tetragonal CaFeCoAs₂ (I4̄m2, #119) | MACE-MPA-0 (machine-learned potential) (remark: doubtful: it relaxed to a cell whose proportions differ from the given one's by over 8%) | mean atomic volume: 16.2 Å^3/atom
transjordanite (dinickel phosphide), V_Ni× defect (4-fold site), 27 atoms per supercell | PBEsol | average outward displacement of the defect's nearest neighbors: -0.085 Å | greatest distance moved by any host atom: 0.130 Å
GaAlN2 (Cm), neutral Al interstitial, 36-atom cell, from the pure elements | LDA (remark: doubtful: it includes the strain energy of another functional's geometry) | energy of formation: 6.90 eV
trigonal NbSiC₂ (P3m1, #156), N_C defect (site 1 of 6), on 1 of 18 sublattice sites | PET-MAD-S 1.6 (machine-learned potential) | substitution energy E_sub: -1.13 eV